With LAK on r²SCAN geometries, we obtain for an O atom (bonded to 3 In; 3.13 Å from the defect) at an O vacancy (charge +2; the missing O was bonded to 3 In; nearest metals In at 2.1 Å, In at 2.2 Å, In at 2.4 Å, In at 2.8 Å and In at 3.3 Å) in amorphous-phase In2O3 (remark: such values missed their lab check; a learned potential made the glass) a quadrupole coupling C_Q of ¹⁷O of 6.25 MHz.

With HSE06 on r²SCAN geometries, we obtain for an O atom (bonded to 1 Ga and 3 Zn; to 1 Ga and 2 Zn without the defect; 3.41 Å from the defect) at interstitial H (charge -1; as H on metal; nearest metals Zn at 1.6 Å, Zn at 1.6 Å, Ga at 3.0 Å, Zn at 3.5 Å and Zn at 3.6 Å) in amorphous GaZnO_x (Ga/Zn = 1/2) (remark: such values missed their lab check; a learned potential made the glass; usually not the lowest form at this charge; includes a lasting rearrangement of the glass) a quadrupole coupling C_Q of ¹⁷O of 5.56 MHz.

Calculations on an O atom (bonded to 2 In and 2 Ga; 3.31 Å from the defect) at an O vacancy (charge 0; the missing O was bonded to 2 In and 1 Ga; nearest metals In at 1.9 Å, In at 2.1 Å, Ga at 2.1 Å, In at 3.4 Å and In at 3.5 Å) in amorphous InGaO_x (In/Ga = 3/1) with DFT-r2SCAN (remark: such values missed their lab check; a learned potential made the glass; it may ionize in a larger cell) yield a quadrupole coupling C_Q of ¹⁷O of 3.09 MHz and a field-gradient asymmetry η of 0.65.

Calculations on an O atom (neighbours Ga at 1.84 Å (which has 4 O), Ga at 1.89 Å (4 O), Zn at 2.01 Å (4 O); H at 2.19 Å; 2.19 Å from the defect) at interstitial H (charge -1; as H on metal; nearest metals In at 1.7 Å, Ga at 1.8 Å, Ga at 2.5 Å, Zn at 3.1 Å and Ga at 3.4 Å) in a-In–Ga–Zn–O with cation ratio In:Ga:Zn = 1:2:1 with HSE06 on r²SCAN geometries (remark: such values missed their lab check; a learned potential made the glass; usually not the lowest form at this charge; includes a lasting rearrangement of the glass) yield a quadrupole coupling C_Q of ¹⁷O of -4.96 MHz and a field-gradient asymmetry η of 0.61.

With DFT-r2SCAN, we obtain for an O atom (bonded to 2 In and 2 Zn; 2.49 Å from the defect) at an O vacancy with one H 3.4 Å away (charge -1; as H on metal; the missing O was bonded to 3 In and 1 Zn; the metals nearest to the vacant site are Zn at 1.6 Å, In at 1.9 Å, In at 1.9 Å, In at 2.8 Å and In at 3.4 Å) in amorphous InZnO_x (In/Zn = 1/1) (remark: such values missed their lab check; a learned potential made the glass; it may ionize in a larger cell; metals trap two of the electrons, and in HSE06 such forms are almost never as stable as charge +1) a quadrupole coupling C_Q of ¹⁷O of 3.60 MHz and a field-gradient asymmetry η of 0.35.

With DFT-r2SCAN, we obtain for an O atom (bonded to 2 In and 2 Zn; 2.70 Å from the defect) at an O vacancy holding two H (charge 0; as two H on metals; the missing O was bonded to 1 In and 3 Zn; nearest metals Zn at 1.8 Å, In at 1.9 Å, Zn at 2.0 Å, Zn at 3.2 Å and Zn at 3.2 Å) in InGaZnO4 (amorphous, low density, 4.75 g/cm³) (remark: such values missed their lab check; a learned potential made the glass; includes a lasting rearrangement of the glass) a quadrupole coupling C_Q of ¹⁷O of 2.59 MHz and a field-gradient asymmetry η of 0.46.

Calculations on an O atom (of a hydroxyl; neighbours Ga at 1.92 Å (which has 4 O), Zn at 1.98 Å (4 O); H at 0.980 Å; 0.98 Å from the defect) at interstitial H (charge -1; as a hydroxyl; nearest metals Zn at 2.4 Å, Ga at 2.4 Å, Ga at 2.6 Å, Ga at 2.8 Å and Zn at 3.1 Å) in amorphous In-Ga-Zn oxide (In:Ga:Zn = 1:3:6) with HSE06 on r²SCAN geometries (remark: such values missed their lab check; a learned potential made the glass; metals trap two of the electrons, and in HSE06 such forms are almost never as stable as charge +1) yield a quadrupole coupling C_Q of ¹⁷O of -5.36 MHz and a field-gradient asymmetry η of 0.88.

With HSE06 on r²SCAN geometries, we obtain for an O atom (bonded to 2 Ga and 1 Zn; 3.65 Å from the defect) at interstitial H (charge +1; as a hydroxyl; nearest metals Ga at 2.4 Å, Zn at 2.5 Å, In at 2.6 Å, In at 2.8 Å and Zn at 3.4 Å) in a-In–Ga–Zn–O with cation ratio In:Ga:Zn = 1:4:1 (remark: such values missed their lab check; a learned potential made the glass) a quadrupole coupling C_Q of ¹⁷O of 5.98 MHz.